Computed values

L10 NiPt (P4/mmm), neutral H interstitial, 32-atom cell, Pt-rich / PBE / formation energy: 0.26 eV